compound, symmetry, system, functional, remark, result
silicon carbide, P63mc, "substitutional Nb on the Si site at the C core of the basal 90° Shockley partial dislocation, 4H polytype, Burgers vector 1/3⟨1-100⟩, line along ⟨11-20⟩, glide plane (0001), core structure: glide set, with the single-period reconstruction, one defect per 12.3 Å of line", dielectric-dependent r2SCAN hybrid on r2SCAN geometries, the same calculation in r2SCAN missed its lab check in Si, "Eb to the dislocation (Eb > 0 attractive), EF at midgap, q_core = 0, q_bulk = +1 1.74 eV"
GaAs, F-43m, "interstitial Zn at the Ga core of the Frank partial of vacancy type, Burgers vector 1/3⟨111⟩, line along ⟨110⟩, fault plane (111), lowest core structure found, one defect per 16.0 Å of line", HSE06 on r2SCAN geometries, the same calculation in r2SCAN missed its lab check in Si, binding energy to the dislocation (positive = attractive) at a Fermi level 0.1 eV above the VBM 0.72 eV; binding energy to the dislocation (positive = attractive) at a Fermi level 1.22 eV above the VBM 1.77 eV
silicon, Fd-3m, "substitutional Ag on the Si site at the 90° Shockley partial dislocation, Burgers vector 1/6⟨112⟩, line along ⟨110⟩, glide plane (111), core structure: glide set, with the double-period reconstruction, one defect per 15.4 Å of line", HSE06 on r2SCAN geometries, the same calculation in r2SCAN missed its lab check, "Eb to the dislocation (Eb > 0 attractive), EF at midgap, q_core = -1, q_bulk = 0 1.38 eV; defect–dislocation binding energy for q = +1, positive for attraction 1.31 eV; defect–dislocation binding energy for q = 0, positive for attraction 1.20 eV; defect–dislocation binding energy for q = -1, positive for attraction 1.58 eV"